DFT results

hybrid DFT (HSE06) gives Ta₁₃Cu₃ (Amm2, #38) a calculated band gap of 0.00 eV.
DFT (PBEsol) gives YbFCl (P4/nmm, #129) (remark: doubtful: two programs disagree under PBEsol; 4f levels left out) a calculated band gap of 5.68 eV.
BEEF-vdW gives AlFe₂Ge (Fmm2, #42) ((001)-layered antiferromagnetic order) a calculated band gap of 0.00 eV.
DFT (r2SCAN) predicts that NiLiRb₂F₆ (Fm3̄m, #225) (ferromagnetic order) has a calculated band gap of 0.00 eV.
DFT (PBEsol) gives Ti₂Sb (P6₃/mmc, #194) a calculated band gap of 0.00 eV.
HSEsol predicts that MgCu2SiSSe3 (P1) (P1 order with 67% unlike pairs) has a calculated band gap of 2.30 eV.
hybrid DFT (HSE06) predicts that CrMgRbCl₆ (P312, #149) ((101̄0)-layered antiferromagnetic order) has a calculated band gap of 4.27 eV.
hybrid DFT (HSE06) gives Ga₂Si₂O₇ (C2/m, #12) (in the unit cell of In₂Si₂O₇) a calculated band gap of 3.86 eV.
GW (G0W0@r2SCAN) gives Cd6S2Se3Te (Cm) (-0.8% biaxial strain in the (001) plane) a calculated band gap of 1.29 eV.
HISS predicts that HfSn₂SSe₅ (P3m1, #156) has a calculated band gap of 1.50 eV.
hybrid DFT (HSE06) gives Sc5GaN6 (P4/mmm) a calculated band gap of 1.10 eV.
DFT (r2SCAN) predicts that Al₃Tl₂In₂P₇ (R3m, #160) has a calculated band gap of 0.55 eV.
In experiments on Sn3Np (Pm-3m), the band gap is 0 eV (a metal, no gap). BEEF-vdW gives Sn₃Np (P4/mmm, #123) a calculated band gap of 0.00 eV.
hybrid DFT (HSE06) gives WAs₄ (C2/c, #15) a calculated band gap of 0.00 eV.
hybrid DFT (HSE06) gives NbRh2Zn (Fm-3m) a calculated band gap of 0.00 eV.
hybrid DFT (HSE06) predicts that SnZn₂O₄ (C2/m, #12) has a calculated band gap of 3.01 eV.
AM05 predicts that IrCr₅ (P4/mmm, #123) (+3% biaxial strain parallel to (001), zero out-of-plane strain) (remark: doubtful) has a calculated band gap of 0.00 eV.
N12 predicts that VTiK₄F₁₀ (C2/m, #12) has a calculated band gap of 0.00 eV.
hybrid DFT (HSE06) predicts that InRhTa₄ (I422, #97) has a calculated band gap of 0.00 eV.
hybrid DFT (HSE06) predicts that Ge₃Pb₈C (P3m1, #156) has a calculated band gap of 0.00 eV.
sX-LDA gives Bi₂Sb₂Te₃S₃ (Pm, #6) a calculated band gap of 0.34 eV.
r2SCAN+rVV10 predicts that MnCrSe₄ (C2/m, #12) has a calculated band gap of 0.00 eV.
AM05 predicts that NaLaZr2O6 (P4/mmm) (on the lattice of NaLaTi2O6) has a calculated band gap of 3.25 eV.
DFT (PBEsol) gives Ni₆BBi₂ (Fm3̄m, #225) (-0.5% strain applied along the [110] axis) a calculated band gap of 0.00 eV.